DFT results

A15 Mo₃Ge; DFT (r2SCAN); rigidity modulus: 127 GPa; modulus of elasticity in tension: 327 GPa
tetragonal MgHgTe₂ (space group I4̄2d); G0W0 from r2SCAN (with r2SCAN's spin-orbit coupling added); smallest direct bandgap in single-shot GW (G₀W₀) with spin–orbit effects: 1.61 eV; computed ΔEg (direct minus fundamental, SOC-corrected G0W0): 0.00 eV